First-principles data

[HSE06 with spin–orbit coupling] AlAs/InAlP (In fraction 0.5625) heterojunction, pseudomorphic on GaAs(001): conduction band offset of the second layer with respect to the first layer = 0.093 eV, valence band offset of the first layer with respect to the second layer = 0.138 eV, calculated band gap Eg of the first layer = 1.971 eV, calculated band gap Eg of the second layer = 2.203 eV